Calculated properties

DFT-HSE06 predicts that a phosphorus-on-oxygen substitution (PO) in monoclinic HfO2 (charge +2, spin 1/2, on the O site with 3 Hf at a mean 2.08 Å, about C1 symmetry, nucleus: Hf with 6 O at 2.03 to 2.27 Å and 1 P at 2.82 Å, 2.82 Å from the atom with the most spin) (remark: this charge is never the stable one; the isotropic part lacks core polarization) has a ¹⁷⁷Hf Fermi contact hyperfine interaction of 53.1 MHz and a ¹⁷⁷Hf anisotropic hyperfine parameter b (A∥ = a + 2b) of 8.44 MHz.